Computed values

Formula; System; Theory; Remark; Result
rutile-structured TiO₂ with 1 barium substituted for titanium and 2 interstitially incorporated hydrogen per 16 formula units; lowest arrangement found, stress-free, space group P1, the ideal rutile cell's axes a ≤ b; PBEsol on r2SCAN+rVV10 geometries; "this method missed its lab check; the rutile cell is partly reconstructed; the rutile cell can't hold a distortion that may lower it"; "electronic dielectric constant along a 6.45; high-frequency relative permittivity ε_∞ in the b direction 6.53; cc component of the high-frequency dielectric tensor ε_∞ 7.50"
gaseous HSO2⁻; singlet, anion of: hydridodioxosulfur; ωB97X-D3(BJ); -; ZPVE 0.426 eV
gas-phase dissociative ionization e⁻ + SbH2Ph → SbHPh⁺ + H + 2 e⁻; -; r2SCAN-D4//ωB97X-D3(BJ); not checked against measurements; thermodynamic energy threshold E_thr at 0 K 10.07 eV
amorphous Ga-Zn oxide (Ga:Zn = 1:2); "Ga atom (neighbours O at 1.85, 1.93, 1.97 and 1.99 Å; H at 1.95 Å; nearest metal Zn at 2.90 Å; 1.95 Å from the defect) at interstitial H (charge 0; as H on metal; nearest metals Zn at 1.7 Å, Ga at 1.9 Å, Ga at 2.7 Å, Zn at 2.9 Å and Ga at 2.9 Å)"; r²SCAN; "a learned potential made the glass; the structure isn't a minimum in HSE06; this form is never the stable one in HSE06"; "atomic s spin population ρ_s in the PAW sphere -0.006 electrons; p-orbital spin population in the atom's PAW sphere -0.003 electrons; spin-up minus spin-down d occupation in the atom's PAW sphere 0.012 electrons"
otherwise clean silicon (001)-(2×1) surface; reaction H* + H* → H2(g) (recombinative desorption) at facing atoms of two dimer rows (Si-H and Si-H), 2.36 nm² cell; rev-vdW-DF2//r2SCAN+rVV10; "not checked against measurements; a bare dimer is flat rather than buckled in some state; a state with two lone dangling bonds may have a lower, spin-polarized form"; energy of reaction to the separated products 1.43 eV
isolated Au atom on a suspended pristine 1T-PtS₂ monolayer; -; RPBE on r2SCAN+rVV10 geometries; the same calculation in r2SCAN+rVV10 missed its lab check; "E_b at the lowest-energy site, relative to the free atom (positive = bound) 0.51 eV; energy at the penetration transition state, referenced to the free atom 1.94 eV"
monoclinic ZrO₂; H at an interstitial site neighboring F at an interstitial site, charge -1, spin 1/2, about C1 symmetry, nucleus: F with 3 Zr at 2.11 to 2.48 Å and 2 O at 2.26 to 2.27 Å, part of the defect, 3.43 Å from the atom with the most spin; DD-PBE0 on HSE06 geometries; this charge is never the stable one; "a_iso(¹⁹F) 4.97 MHz; ¹⁹F axial hyperfine parameter (A∥ − a_iso)/2 3.04 MHz; ∫(ρ↑ − ρ↓) dV over the atom's Voronoi cell 0.004 electrons"
one O2 molecule on free-standing pristine graphene; -; r2SCAN+rVV10; "r2SCAN+rVV10 missed its lab check on the few such cases measured; bonds of the sheet break open; one such state, which may not be the lowest"; energy relative to the free gas (dissociated and chemisorbed) 0.49 eV
diffusion of the Si vacancy along the coincidence interface of tetragonal MoSi2(110) with N-terminated WC-type TaN(0001); matched at 4:9 surface cells, rotated by 0.1°, TaN strained by 2.8% and 2.5%; r²SCAN; "this method missed its lab check; an idealized interface"; "migration barrier E_m, [1̄11] direction 1.44 eV; E_m in the plane, perpendicular to [1̄11] 1.44 eV; minimum migration barrier over directions, relative to the bulk value 0.87 eV; migration barrier in the easiest direction minus the bulk's, plus the segregation energy -0.77 eV"
AlN(101̄0) with 1 ML NH₂ atop surface Al and 1 ML H atop surface N (one per site); "band of the Al-N stretch of NH2 bonded to Al (mixed with the motion of the slab's own bonds; 2 modes per cell) at the reacting site before the step N-H* + HfCl4 → N-HfCl3* + HCl, 0.9 nm² cell"; HSE06-D3(BJ); -; intensity-weighted mean harmonic frequency 720 cm⁻¹
CCHCHCCHC on the Si-terminated (111) surface of C54-phase TiSi₂; -; rev-vdW-DF2; the surface itself rearranges; "shortest adsorbate-to-substrate C–Si bond distance 1.88 Å; shortest adsorbate-to-substrate C–Ti bond distance 2.28 Å; longest C-C bond length in the adsorbate 1.46 Å; largest C-H bond length inside the adsorbate 1.10 Å"
(101) surface of α-cristobalite SiO₂ with 4.9 Q³ silanols/nm²; band of the bend of OH bonded to Si (one mode per cell) at the reacting site after the step O-HfCl3* + H2S → O-HfCl2(SH)* + HCl (earlier: HfCl4 binds at O-H and loses Cl as HCl), 1.6 nm² cell; GGA-PBEsol; "not checked against measurements; the product may have lower forms; rough, from few k-points"; infrared band strength per cell, summed over the two in-plane axes 120 km/mol